Simulation summary

r²SCAN-D4//ωB97X-D3(BJ) gives gaseous Mo(CO)2(N2)⁻ (doublet, anion of: dicarbonyl(dinitrogen)molybdenum) a quartet–doublet electronic energy gap (E$_{Q}$ − E$_{D}$) of 0.44 eV.
B2GP-PLYP-D3(BJ)//ωB97X-D3(BJ) gives gaseous Ru(OAc)2⁻ (doublet, anion of: bis(acetato)ruthenium) a quartet–doublet electronic energy gap (E$_{Q}$ − E$_{D}$) of 0.09 eV.
ωB97M-V//ωB97X-D3(BJ) gives gaseous Mo(C6H6)(CO)⁻ (doublet, anion of: (benzene)(carbonyl)molybdenum) a quartet–doublet electronic energy gap (E$_{Q}$ − E$_{D}$) of 0.15 eV.
ωB97M-V//ωB97X-D3(BJ) predicts that gaseous TiCl(OH)⁻ (doublet, anion of: chloro(hydroxo)titanium) has a quartet–doublet electronic energy gap (E$_{Q}$ − E$_{D}$) of 0.38 eV.
PBE0-D3(BJ)//ωB97X-D3(BJ) predicts that gaseous Ru(C2H4)⁻ (doublet, anion of: (ethylene)ruthenium) has a quartet–doublet electronic energy gap (E$_{Q}$ − E$_{D}$) of 0.09 eV.
PBE0-D3(BJ)//ωB97X-D3(BJ) predicts that gaseous TaCl(OMe) (name: chloro(methoxo)tantalum) (remark: a ground state's spin is unsure) has a quartet–doublet electronic energy gap (E$_{Q}$ − E$_{D}$) of -0.14 eV.
PBE0-D3(BJ)//ωB97X-D3(BJ) predicts that gaseous IrMeF (name: fluoro(methyl)iridium) (remark: a ground state's spin is unsure) has a quartet–doublet electronic energy gap (E$_{Q}$ − E$_{D}$) of 0.16 eV.
PBE0-D3(BJ)//ωB97X-D3(BJ) predicts that gaseous TaCl2(OH)⁻ (doublet, anion of: dichloro(hydroxo)tantalum) has a quartet–doublet electronic energy gap (E$_{Q}$ − E$_{D}$) of 0.09 eV.
B2GP-PLYP-D3(BJ)//ωB97X-D3(BJ) gives gaseous IrOBr⁻ (doublet, anion of: bromooxoiridium) (remark: a ground state's spin is unsure; spin-contaminated) a quartet–doublet electronic energy gap (E$_{Q}$ − E$_{D}$) of 0.11 eV.
ωB97M-V//ωB97X-D3(BJ) gives gaseous W(CO)2(N2)⁻ (doublet, anion of: dicarbonyl(dinitrogen)tungsten) a quartet–doublet electronic energy gap (E$_{Q}$ − E$_{D}$) of 0.31 eV.
B2GP-PLYP-D3(BJ)//ωB97X-D3(BJ) predicts that gaseous Ta(NEt2)2 (name: bis(diethylamido)tantalum) has a quartet–doublet electronic energy gap (E$_{Q}$ − E$_{D}$) of 0.33 eV.
r²SCAN-D4//ωB97X-D3(BJ) gives gaseous RhF5⁻ (doublet, anion of: rhodium pentafluoride) a quartet–doublet electronic energy gap (E$_{Q}$ − E$_{D}$) of 0.35 eV.